* gas-phase DEA channel C2F3 + e⁻ → CF2 + CF⁻, parent molecule: trifluorovinyl radical: r2SCAN-D4//ωB97X-D3(BJ) (remark: not checked against measurements) Eth (thermochemical, 0 K) 2.47 eV
* the gas-phase dissociative ionization e⁻ + FeI2(CO)3 → FeI(CO)3⁺ + I + 2 e⁻: r2SCAN-D4//ωB97X-D3(BJ) (remark: not checked against measurements; a ground state's spin is unsure) Eth (thermochemical, 0 K) 9.89 eV
* gas-phase dissociative electron attachment e⁻ + InMe2(GeH3) → InMe(GeH3) + CH3⁻: B2GP-PLYP-D3(BJ)//ωB97X-D3(BJ) (remark: not checked against measurements) Eth (thermochemical, 0 K) 2.63 eV
* the gas-phase dissociative ionization e⁻ + BCl(NMe3) → B(NMe3)⁺ + Cl + 2 e⁻: CCSD(T)//ωB97X-D3(BJ) (remark: not checked against measurements) Eth (thermochemical, 0 K) 9.95 eV